Simulation summary

formula, space group, system, theory, remark, result
WTeO6, R-3, "(10-10) slab, film thickness 4.4 Å", DFT-PBE, -, CBM depth below vacuum 7.55 eV
B2 NiAl, -, "substitutional Ga on the Al site (Ga_Al), 6.25% Ga doping", DFT-r2SCAN, -, D(E) averaged from about 0.4 eV below to about 0.4 eV above EF 0.436 states/eV per atom
Ge3Si3N8, C2, "Sb substituting for Ge (site 1 of 2), 1 in 6", MACE-MPA-0 (machine-learned potential), -, substitution energy 2.44 eV
HfTaNbC3, I4mm, "(110) slab, film thickness 4.5 Å", DFT-r2SCAN, -, D(E) averaged from about 0.2 eV below to about 0.2 eV above EF 0.367 states/eV per atom
ordered AlP0.8As0.2, R3m, -, DFT (LDA), -, directionally averaged hole effective mass (harmonic mean) 0.361 m₀; G_VRH 45.73 GPa; modulus of elasticity (Hill average) 116.6 GPa; second-order elastic constant C11 156.8 GPa; second-order elastic constant C12 56.44 GPa
SnGeO4, Pnc2, "neutral O vacancy (next to 2 Ge and 1 Sn), 24-atom cell, from the pure elements", DFT-r2SCAN, doubtful: it includes the strain energy of another functional's geometry, formation energy E_f 4.57 eV
Zr2Au, I4/mmm, "substitutional Pt on the Au site (Pt_Au), 1 out of 9", DFT-PBE, -, substitution energy -0.82 eV
InGa5N6, P3m1, -, DFT-PBE, -, length of lattice vector a 3.276 Å; c-axis lattice parameter 16.09 Å
NiPd, P-3m1, "(10-10) slab, film thickness 7.0 Å", DFT-PBE, -, E_vac − EF 5.04 eV
gupeiite (Fe3Si), -, "(110) slab, film thickness 5.9 Å", DFT-PBEsol, doubtful: it includes the strain energy of another functional's geometry, surface energy γ 2.62 J m-2
Au3AgIn, P3m1, "neutral Au-on-Ag antisite defect (Au_Ag), pure-element reservoirs, 30-atom supercell", PET-OMAD-S (machine-learned potential), -, formation energy E_f 0.01 eV
V2CB, -, "(110) film, about 8 Å thick ({100} on the underlying cubic axes), with Cr for the outermost V", DFT (LDA), -, E_vac − EF 5.12 eV